amorphous InZnO_x (In/Zn = 1/2), Zn atom (with a share of the trapped electrons; neighbours O at 1.93 and 1.97 Å; nearest metal Zn at 2.47 Å; 1.83 Å from the defect) at an O vacancy (charge 0; the missing O was bonded to 5 Zn; nearest metals Zn at 1.7 Å, Zn at 1.8 Å, Zn at 2.0 Å, Zn at 2.1 Å and Zn at 2.5 Å)
functional: r2SCAN
remark: such values missed their lab check; a learned potential made the glass; it may ionize in a larger cell
C_Q(⁶⁷Zn): 41.0 MHz
EFG asymmetry parameter η: 0.49

amorphous In-Ga-Zn oxide (In:Ga:Zn = 1:3:6), Zn atom (bonded to 4 O; 2.85 Å from the defect) at interstitial H (charge +1; as a hydroxyl; nearest metals Zn at 2.3 Å, Zn at 2.4 Å, Zn at 2.5 Å, Ga at 2.8 Å and Zn at 2.8 Å)
functional: LAK on r2SCAN geometries
remark: such values missed their lab check; a learned potential made the glass; the sign means little, as η is near 1
C_Q(⁶⁷Zn): 24.1 MHz

amorphous Ga-Zn oxide (Ga:Zn = 1:1), Zn atom (bonded to 4 O; 3.63 Å from the defect) at interstitial H (charge -1; as H on metal; nearest metals Zn at 1.7 Å, Ga at 1.8 Å, Zn at 3.1 Å, Zn at 3.2 Å and Ga at 3.2 Å)
functional: LAK on r2SCAN geometries
remark: such values missed their lab check; a learned potential made the glass; usually not the lowest form at this charge; the sign means little, as η is near 1
C_Q(⁶⁷Zn): 30.1 MHz

amorphous GaZnO_x (Ga/Zn = 2/1), Zn atom (bonded to 4 O; 2.81 Å from the defect) at an O vacancy holding two H (charge +2; as one H on metal and a hydroxyl; the missing O was bonded to 2 Ga and 2 Zn; nearest metals Ga at 1.7 Å, Ga at 2.3 Å, Zn at 2.4 Å, Zn at 2.5 Å and Ga at 3.5 Å)
functional: LAK on r2SCAN geometries
remark: such values missed their lab check; a learned potential made the glass
C_Q(⁶⁷Zn): -22.0 MHz

amorphous Ga-Zn oxide (Ga:Zn = 1:2), Zn atom (bonded to 4 O at 1.91 to 2.01 Å), defect-free, quenched sample 3
functional: HSE06 on r2SCAN geometries
remark: such values missed their lab check; a learned potential made the glass
C_Q(⁶⁷Zn): 13.4 MHz

amorphous GaZnO_x (Ga/Zn = 1/5), Zn atom (neighbours O at 1.96, 1.96 and 2.05 Å; H at 1.68 Å; nearest metal Zn at 2.61 Å; 1.68 Å from the defect) at an O vacancy holding one H (charge -1; as H on metal; the missing O was bonded to 4 Zn; nearest metals Zn at 1.6 Å, Zn at 1.7 Å, Zn at 1.7 Å, Zn at 2.2 Å and Zn at 3.5 Å)
functional: LAK on r2SCAN geometries
remark: such values missed their lab check; a learned potential made the glass; metals trap two of the electrons, and in HSE06 such forms are almost never as stable as charge +1
C_Q(⁶⁷Zn): -21.5 MHz
EFG asymmetry parameter η: 0.77

amorphous In-Ga-Zn oxide (In:Ga:Zn = 2:1:2), Zn atom (bonded to 4 O; 3.88 Å from the defect) at interstitial H (charge -1; as a hydroxyl; nearest metals In at 2.6 Å, Zn at 2.6 Å, Zn at 2.6 Å, In at 2.7 Å and In at 2.8 Å)
functional: LAK on r2SCAN geometries
remark: such values missed their lab check; a learned potential made the glass; it may ionize in a larger cell; metals trap two of the electrons, and in HSE06 such forms are almost never as stable as charge +1; the sign means little, as η is near 1
C_Q(⁶⁷Zn): -19.1 MHz

amorphous InZnO_x (In/Zn = 1/5), Zn atom (bonded to 4 O; 3.15 Å from the defect) at interstitial H (charge -1; as a hydroxyl; nearest metals Zn at 2.5 Å, Zn at 2.5 Å, Zn at 2.5 Å, Zn at 2.6 Å and Zn at 3.1 Å)
functional: LAK on r2SCAN geometries
remark: such values missed their lab check; a learned potential made the glass; it may ionize in a larger cell; metals trap two of the electrons, and in HSE06 such forms are almost never as stable as charge +1
C_Q(⁶⁷Zn): 16.3 MHz

amorphous In-Ga-Zn-O (In:Ga:Zn = 2:1:3), Zn atom (bonded to 4 O and 1 H; to 5 O without the defect; 2.17 Å from the defect) at an O vacancy holding one H (charge -1; as H on metal; the missing O was bonded to 1 In and 2 Zn; nearest metals Zn at 1.2 Å, In at 1.8 Å, Zn at 2.0 Å, Zn at 3.2 Å and Zn at 3.3 Å)
functional: LAK on r2SCAN geometries
remark: such values missed their lab check; a learned potential made the glass; it may ionize in a larger cell; metals trap two of the electrons, and in HSE06 such forms are almost never as stable as charge +1
C_Q(⁶⁷Zn): 11.2 MHz

amorphous In-Ga-Zn oxide (In:Ga:Zn = 5:1:6), Zn atom (bonded to 4 O at 1.90 to 2.13 Å), defect-free, quenched sample 5
functional: HSE06 on r2SCAN geometries
remark: such values missed their lab check; a learned potential made the glass
C_Q(⁶⁷Zn): 25.5 MHz

amorphous InZnO_x (In/Zn = 5/1), Zn atom (bonded to 5 O; 3.97 Å from the defect) at interstitial H (charge +1; as a hydroxyl; nearest metals Zn at 2.3 Å, Zn at 2.3 Å, In at 2.5 Å, In at 2.6 Å and In at 2.7 Å)
functional: LAK on r2SCAN geometries
remark: such values missed their lab check; a learned potential made the glass
C_Q(⁶⁷Zn): -20.9 MHz

amorphous InGaZnO4 (cooled at 3 K/ps), Zn atom (bonded to 4 O; 3.44 Å from the defect) at an O vacancy with one H 2.2 Å away (charge -1; as H on metal; the missing O was bonded to 2 Ga and 1 Zn; the metals nearest to the vacant site are Ga at 1.6 Å, Ga at 1.6 Å, Zn at 2.1 Å, Ga at 3.2 Å and Zn at 3.4 Å)
functional: r2SCAN
remark: such values missed their lab check; a learned potential made the glass; metals trap two of the electrons, and in HSE06 such forms are almost never as stable as charge +1
C_Q(⁶⁷Zn): -18.3 MHz
EFG asymmetry parameter η: 0.70

amorphous InZnO_x (In/Zn = 2/1), Zn atom (bonded to 4 O; 3.60 Å from the defect) at an O vacancy with one H 3.7 Å away (charge -1; as H on metal; the missing O was bonded to 1 In and 2 Zn; the metals nearest to the vacant site are Zn at 1.7 Å, In at 1.8 Å, Zn at 1.8 Å, Zn at 3.0 Å and In at 3.4 Å)
functional: HSE06 on r2SCAN geometries
remark: such values missed their lab check; a learned potential made the glass; it may ionize in a larger cell; metals trap two of the electrons, and in HSE06 such forms are almost never as stable as charge +1
C_Q(⁶⁷Zn): -30.6 MHz

amorphous In-Ga-Zn oxide (In:Ga:Zn = 3:2:1), Zn atom (bonded to 3 O and 1 H; to 4 O without the defect; 1.66 Å from the defect) at an O vacancy holding one H (charge -1; as H on metal; the missing O was bonded to 1 In, 1 Ga and 2 Zn; nearest metals Ga at 1.8 Å, Zn at 1.8 Å, In at 2.4 Å, Zn at 2.4 Å and Ga at 2.6 Å)
functional: r2SCAN
remark: such values missed their lab check; a learned potential made the glass; it may ionize in a larger cell; metals trap two of the electrons, and in HSE06 such forms are almost never as stable as charge +1; the sign means little, as η is near 1
C_Q(⁶⁷Zn): 16.5 MHz
EFG asymmetry parameter η: 0.90

amorphous In-Ga-Zn oxide (In:Ga:Zn = 2:3:1), Zn atom (bonded to 4 O at 1.89 to 2.14 Å), defect-free, quenched sample 8
functional: HSE06 on r2SCAN geometries
remark: such values missed their lab check; a learned potential made the glass
C_Q(⁶⁷Zn): 27.0 MHz

amorphous GaZnO_x (Ga/Zn = 5/1), Zn atom (bonded to 4 O; 3.79 Å from the defect) at an O vacancy (charge +2; the missing O was bonded to 3 Ga; nearest metals Ga at 1.7 Å, Ga at 2.4 Å, Ga at 2.7 Å, Ga at 2.9 Å and Ga at 3.2 Å)
functional: HSE06 on r2SCAN geometries
remark: such values missed their lab check; a learned potential made the glass
C_Q(⁶⁷Zn): 18.0 MHz